Computed values

Q: What does r2SCAN meta-GGA give for La₂Rh₂In (space group P4/mbm)?
A: The electronic DOS at the Fermi energy is 0.56 per eV per atom.

Task: estimate the r2SCAN meta-GGA result for Y₄PNS₂ (space group P2/m).
Answer: absorption cross section per unit volume of a small sphere in water from 400 to 700 nm 17 μm²/μm³ and absorption cross section per unit volume of a small sphere in water from 700 to 1350 nm 21 μm²/μm³

Q: What does r2SCAN meta-GGA give for Sc₈Ge₃Te₄Se (space group R-3m)?
A: The imaginary part of the interband dielectric function at 0.5 eV is 2.8, the imaginary part of the interband dielectric function at 0.75 eV is 2.8, the imaginary part of the interband dielectric function at 1 eV is 7.0, the imaginary part of the interband dielectric function at 1.25 eV is 11, the imaginary part of the interband dielectric function at 1.5 eV is 13 and the imaginary part of the interband dielectric function at 2 eV is 13.

Q: What does r2SCAN meta-GGA give for Sr2PtO4 (space group Pbam)?
A: The shortest Pt–O distance is 2.04 Å and the shortest Sr–O distance is 2.43 Å.

Task: estimate the r2SCAN+rVV10 result for Ba₃Sn₂As₄ (space group P2₁/c).
Answer: effective electron mass at 19° to the a direction 0.41 m_e, electron effective mass me* at 19° from the (001) normal 0.62 m_e and me*[010] 2.5 m_e

Task: estimate the r2SCAN meta-GGA result for NiP3 (space group Im-3).
Answer: principal EFG component Vzz at the Ni site -1.24 ×10²¹ V/m², ηQ(Ni) 0.00, Ni quadrupolar coupling constant CQ (absolute value) 4.85 MHz, highest NQR transition frequency for Ni 2.43 MHz, principal EFG component Vzz at the P site 4.26 ×10²¹ V/m² and ηQ(P) 0.61

Task: estimate the HSE06 hybrid DFT result for KNaBi₂Ti₄O₁₂ (space group Amm2).
Answer: calculated Eg (with SOC) 3.72 eV

Q: What does r2SCAN+rVV10 give for C₁₄H₆CaCuN₂O₈ (space group P2₁/c)?
A: The per-atom electron population of the occupied Cu(3d) states is 9.3, the normalized first moment of the occupied Cu 3d projected density of states about the VBM is -2.35 eV, the per-atom electron population of the occupied C(2p) states is 2.4, the normalized first moment of the occupied C 2p projected density of states about the VBM is -5.65 eV, the per-atom electron population of the occupied O(2p) states is 4.7 and the normalized first moment of the occupied O 2p projected density of states about the VBM is -3.49 eV.